Calculated properties

SiH2I2 adsorbed on a Ni/Si-terminated NiSi(111) slab already carrying 1.3 iPr-amd per nm², 1.54 nm² cell, iPr-amd: N,N'-diisopropylacetamidinate by rev-vdW-DF2 (remark: an adsorbed state may be short-lived) => iodine–silicon bond length in the adsorbate 2.47 angstrom, silicon–hydrogen bond length in the adsorbate 1.49 angstrom